Task: estimate the result of a mean-field microkinetic model on r2SCAN+rVV10//rev-vdW-DF2 (worse than guessing on published processes) for thermal ALD of HfSi on Si-terminated HfSi(210) (axes b < c < a) from HfCp2Cl2, then SiH3CH3 (doses: 10 Pa for 2 s then 100 Pa for 10 s, with 5 s purges) (remark: this model missed its lab check; the model has no sink for the precursor's carbon, so any that stays limits growth; no growth of HfSi, with solid SiC favoured; that may be false, as this functional puts deposition too far uphill).
Answer: net per-cycle Hf growth at 400 °C 0.00 atoms/nm² and net per-cycle Si growth at 400 °C 0.00 atoms/nm²